Calculated properties

GAM gives Cu5Nb3 (No. 123) (remark: doubtful: it includes the strain energy of another functional's geometry) an E_f of 0.2 eV per atom.
DFT-HSE06 predicts that Ag2ScNaCl6 (No. 146) (under 6 GPa pressure) has a computed band-gap energy of 4.6 eV.